r2SCAN+rVV10 run on triclinic NaPb₂PuBr₈ [P-1, #2] finished: electron mass (along [1−10]) = 4.8 m_e, electron mass (at 2° from [110]) = 30 m_e
r2SCAN+rVV10 run on tetragonal Cs₄BiSbCl₁₂ [I4₁/amd, #141] finished: bulk over shear modulus = 1.90, longitudinal sound speed = 2.55 km/s, transverse sound speed = 1.42 km/s, mean sound speed = 1.58 km/s, Debye temperature = 150 K, minimum lattice thermal conductivity = 0.30 W/(m K)
DFT-r2SCAN run on LaNi5Ge2 [Immm] finished: energy of formation = -0.38 eV per atom
r2SCAN shifted to the HSE06 gap run on triclinic Cu₃(AsO₄)₂ [P-1, #2] finished: refractive index at 589 nm (at 48° from a) = 1.85, refractive index at 589 nm (at 34° from c) = 1.93, refractive index at 589 nm (at 43° from a) = 2.08
r2SCAN+rVV10 run on Ba2UCd2As4 [C2/m] finished: electrons per atom (filled shells, Ba 5p) = 6.0, band centre from the Fermi level (filled shells, Ba 5p) = -13.98 eV, electrons per atom (filled shells, U 6d) = 2.6, electrons per atom (filled shells, U 5f) = 3.0, band centre from the Fermi level (filled shells, U 5f) = -0.87 eV, electrons per atom (filled shells, Cd 4d) = 10
DFT-r2SCAN run on monoclinic NaAlW₂O₈ [C2/c, #15] finished: mean Bader charge (Na) = 0.91 e, mean Bader charge (Al) = 2.62 e, mean Bader charge (W) = 3.00 e, mean Bader charge (O) = -1.19 e
DFT-r2SCAN run on hexagonal Hf₄InAsN₂ [P-6m2, #187] finished: volume = 16.0 Å³ per atom
DFT-r2SCAN run on Heusler GdAu₂In finished: plasma frequency = 5.71 eV, rms Fermi velocity = 8.17 ×10⁵ m/s, resistivity times mean free path = 13.5 ×10⁻¹⁶ Ω m²